Calculated properties

Compound & Case & Method & Remark & Shortest Mn–Al interatomic distance involving the solute [Å] & Shortest Mn–Ru interatomic distance involving the solute [Å] & Bader partial charge of the Mn impurity atom [e] & Hirshfeld magnetic moment of the Mn solute [μB] & Atomic volume of the Mn solute (Voronoi) [Å3] \\
\hline
Ru-site Mn at the commensurate RuAl(110)/TaN(0001) heterointerface, with TaN in the WC structure type and Ta-terminated & energetically preferred site, 1.51 nm² of interface per solute atom, 6:10 surface cells matched at 24.7°, mismatch strain of 1.6% and -0.5% taken up by TaN & r²SCAN & an idealized interface, with no sites tried inside the TaN & 2.66 & 2.81 & 0.13 & 3.41 & 14.1 \\